Crystal & System & Functional & Remark & Result \\
\hline
missing oxygen atom in amorphous In-Ga-Zn oxide with In, Ga and Zn in the atomic ratio 4:2:3 & O-site coordination 1 In + 1 Ga + 1 Zn, mean of 5 sites & HSE06 & a learned potential made the glass; not checked against measurements; the RPA puts such levels lower in energy; leaves out sites that trap nothing; some of its traps are shallow in r2SCAN, and may ionise in a larger cell & transition level below conduction band (+2/0, with both charges kept at one site) 0.14 eV \\
removal of SH from gaseous Al(SH)₂ to leave Al(SH) & - & PBE0-D3(BJ)//ωB97X-D3(BJ) & not checked against measurements & bond dissociation energy at 0 K 2.42 eV \\